Sc3SbIn2F14 (Imm2) (at 20 GPa) was studied in DFT-r2SCAN, where its maximum first-shell F–neighbour separation r_max equals 2.502 Å and its (V − V_0)/V_0 equals -16.40 %.
C10H4F2O2S (Pnma) was studied in HSE06+D3, where its maximum first-shell F–neighbour separation r_max equals 1.349 Å.